Simulation summary

At the r²SCAN level, Sc5SeS4 (Immm) shows a lattice parameter a of 3.719 Å, a b-axis lattice constant of 5.266 Å, a c of 18.59 Å, a ρ of 3.940 g/cc, an average nearest-neighbor distance of 2.598 Å and a minimum first-shell distance around S of 2.568 Å.

According to HSEsol, VRu2Zn (Fm-3m) has a single-crystal elastic constant C44 of 139.1 GPa, a Voigt-Reuss-Hill Poisson ratio ν_VRH of 0.326, a longitudinal sound velocity v_l (polycrystalline) of 6.388 km/s, a transverse sound velocity v_t of the polycrystalline aggregate of 3.244 km/s and an elastic Debye temperature θ_D of 462.5 K.